First-principles data

amorphous oxide with a metal composition of In:Ga:Zn = 3:1:1, 14 Ga atoms, defect-free, quenched sample 5
functional: LAK on r²SCAN geometries
remark: such values missed their lab check; a learned potential made the glass
mean size of the quadrupole coupling C_Q of ⁷¹Ga (over all): 16.4 MHz
mean size of the quadrupole coupling C_Q of ⁷¹Ga (over the 9 bonded to 4 O): 18.9 MHz
mean size of the quadrupole coupling C_Q of ⁷¹Ga (over the 4 bonded to 5 O): 12.9 MHz

amorphous oxide with a metal composition of In:Ga:Zn = 2:1:3, 12 Ga atoms, defect-free, quenched sample 3
functional: r²SCAN with semicore states
remark: such values missed their lab check; a learned potential made the glass
mean size of the quadrupole coupling C_Q of ⁷¹Ga (over all): 14.5 MHz
mean size of the quadrupole coupling C_Q of ⁷¹Ga (over the 9 bonded to 4 O): 14.8 MHz
mean size of the quadrupole coupling C_Q of ⁷¹Ga (over the 3 bonded to 5 O): 13.7 MHz

a-InGaO (In:Ga = 1:2), 48 Ga atoms, defect-free, quenched sample 3
functional: r²SCAN with semicore states
remark: such values missed their lab check; a learned potential made the glass
mean size of the quadrupole coupling C_Q of ⁷¹Ga (over all): 18.5 MHz
mean size of the quadrupole coupling C_Q of ⁷¹Ga (over the 26 bonded to 4 O): 19.1 MHz
mean size of the quadrupole coupling C_Q of ⁷¹Ga (over the 18 bonded to 5 O): 18.9 MHz
mean size of the quadrupole coupling C_Q of ⁷¹Ga (over the 4 bonded to 6 O): 13.1 MHz